Relaxed structures from a DFT study of the aqueous cleavage of the Si-N bond of Si(NH2)(OH)2-NH2 (a cluster model of silicon nitride) by HF2⁻ with NH4⁺; 3 further explicit waters, its parts already together

They can include metastable forms and fragments. Learned potentials proposed many of the starting structures.

The reactants' complex (2 F, 17 H, 3 N, 5 O and 1 Si atoms, singlet), relaxed in B3LYP-D4 in a continuum of water:
28
pbc="F F F"
N -3.384 0.349 0.347
Si -1.783 0.273 -0.172
O -0.83 1.317 0.604
O -1.749 0.383 -1.785
N -1.057 -1.38 0.199
F 0.832 0.725 2.342
F 0.526 0.301 -2.867
N 1.465 2.096 -1.139
O 2.729 0.202 0.58
O 1.421 -1.496 -1.23
O -0.327 -1.507 2.962
H -3.621 0.526 1.32
H -4.141 -0.106 -0.157
H -0.152 1.07 1.336
H -0.858 0.336 -2.267
H -0.868 -1.524 1.219
H -1.675 -2.144 -0.101
H 1.143 -0.871 -1.958
H 0.636 2.349 -0.584
H 2.096 1.536 -0.522
H 1.15 1.475 -1.932
H 1.937 2.935 -1.485
H 2.048 0.35 1.287
H 2.353 -0.503 0.009
H -0.145 -1.524 -0.293
H 1.726 -2.306 -1.664
H 0.193 -0.667 2.822
H 0.334 -2.195 3.129

The products' complex (2 F, 17 H, 3 N, 5 O and 1 Si atoms, singlet), relaxed in B3LYP-D4 in a continuum of water:
28
pbc="F F F"
N 2.493 -1.586 -0.255
Si 1.808 -0.344 0.74
O 1.424 0.946 -0.094
O 0.602 -1.013 1.628
N -0.868 0.586 -1.471
F 2.91 0.032 1.894
F -1.813 -0.702 0.706
N 0.129 2.915 1.183
O 0.651 -2.507 -2.155
O -1.774 -2.915 -0.816
O -2.253 1.574 1.906
H 2.744 -2.454 0.222
H 1.304 -2.148 -1.49
H 0.095 0.782 -1.056
H 0.614 -1.839 -2.856
H -1.34 1.46 -1.719
H -0.791 -0.005 -2.303
H 3.287 -1.301 -0.831
H -0.035 3.714 0.563
H 0.702 2.161 0.673
H -0.789 2.5 1.47
H -0.331 -0.918 1.288
H -1.402 0.083 -0.723
H 0.634 3.241 2.013
H -0.934 -2.772 -1.306
H -1.84 -2.13 -0.224
H -3.076 1.947 1.557
H -2.15 0.692 1.455

An intermediate (2 F, 17 H, 3 N, 5 O and 1 Si atoms, singlet), relaxed in B3LYP-D4 in a continuum of water:
28
pbc="F F F"
N 0.189 1.473 1.198
Si 0.927 -0.092 1.346
O 0.945 -1.084 0.004
O 1.814 -0.578 2.679
N 2.627 0.658 0.671
F -0.53 -0.775 1.968
F -2.793 -0.496 -1.413
N -0.897 1.327 -1.561
O -1.229 -2.459 -0.81
O -3.155 -0.128 1.181
O 1.465 -0.11 -2.505
H 0.763 2.314 1.185
H -0.657 1.644 1.738
H 0.128 -1.618 -0.181
H 1.295 -1.047 3.348
H 3.042 1.342 1.312
H 3.325 -0.081 0.544
H -1.696 0.627 -1.543
H -1.206 2.212 -1.973
H -0.555 1.485 -0.583
H -0.112 0.933 -2.11
H 2.527 1.121 -0.238
H -1.874 -1.733 -1.057
H -1.681 -2.977 -0.127
H -2.264 -0.349 1.51
H -3.078 -0.25 0.201
H 1.322 -0.81 -3.159
H 1.357 -0.551 -1.627

An intermediate (2 F, 17 H, 3 N, 5 O and 1 Si atoms, singlet), relaxed in B3LYP-D4 in a continuum of water:
28
pbc="F F F"
N -0.549 1.03 -1.336
Si -1.27 0.961 0.514
O -1.771 2.538 0.23
O 0.255 0.724 1.14
N -2.197 -0.442 0.047
F -1.945 0.936 2.086
F 2.444 0.639 -0.21
N -0.176 -2.519 0.379
O 1.881 2.834 -1.46
O 1.589 -1.404 -1.508
O 0.768 -1.324 2.841
H -1.29 1.222 -2.017
H -0.097 0.156 -1.626
H -2.245 2.932 0.977
H 1.078 0.708 0.572
H -2.457 -0.578 -0.928
H -2.984 -0.687 0.645
H 0.157 1.773 -1.455
H -1.006 -1.883 0.25
H 0.201 -2.348 1.332
H -0.445 -3.501 0.269
H 0.544 -2.251 -0.33
H 2.289 2.821 -2.338
H 2.202 2.004 -1.009
H 2.013 -0.631 -1.031
H 2.31 -1.878 -1.947
H 0.553 -0.503 2.328
H 0.149 -1.327 3.586
